When the gas-phase reaction ZnMe(OEt) → ZnHMe + MeCHO is calculated with ωB97M(2)//PBE0-D3(BJ) (remark: not checked against measurements), the ΔH^‡(298 K), single step is 145.6 kJ mol⁻¹.
When the gas-phase reaction Ni(dmap)2 + H → Ni(CH3N(CH2)CH2CH(CH3)O)(dmap) + H2 (dmap: 1-dimethylamino-2-propoxide) is calculated with PW6B95-D3(BJ)//ωB97X-D3(BJ) (remark: the same calculation in ωB97M-V missed its lab check on activation energies; spin-contaminated), the ΔH‡(298 K) relative to separated reactants on the doublet surface is 18.3 kJ mol⁻¹.
When the gas-phase oxidative addition CoCp(CO) + H2O → CoHCp(OH)(CO) is calculated with PBE0-D3(BJ)//ωB97X-D3(BJ) (remark: the same calculation in ωB97M-V missed its lab check on activation energies), the activation enthalpy at 298 K relative to the separated reactants on the triplet surface is 143.4 kJ mol⁻¹.
When the gas-phase reaction GaH3 → GaH + H2 is calculated with CCSD(T)//PBE0-D3(BJ) (remark: not checked against measurements), the ΔH^‡(298 K), single step is 229.8 kJ mol⁻¹.
We ran ωB97M-V//ωB97X-D3(BJ) on the gas-phase protolysis ZrCl4 + CH3OH → Zr(CH3O)Cl3 + HCl (remark: this method missed its lab check on activation energies) and found that its enthalpy barrier at 298 K with respect to the free reactants on the singlet potential energy surface is -1.8 kJ mol⁻¹.
We ran PBE0-D3(BJ) on the gas-phase reaction SbH3 + HF → SbH2F + H2 (remark: not checked against measurements; the barrier from the reactants' complex may be much higher) and found that its enthalpy of activation at 298 K (one step, relative to separated reactants) is 137.9 kJ mol⁻¹ and its S(TS) − ΣS(separated reactants) at 298 K and 1 bar, one step is -116 J/(mol K).
We ran r2SCAN-D4//PBE0-D3(BJ) on the gas-phase reaction SiH3(StBu) → SiH3(SH) + Me2C=CH2 (remark: not checked against measurements) and found that its ΔH^‡(298 K), single step is 188.6 kJ mol⁻¹.
We ran CCSD(T)//ωB97X-D3(BJ) on the homogeneous gas reaction in which SiF4 and Al(CH3)3 swap ligands to yield SiF3CH3 and Al(CH3)2F (remark: not checked against measurements) and found that its enthalpy barrier at 298 K with respect to the free reactants on the singlet potential energy surface is 34.4 kJ mol⁻¹.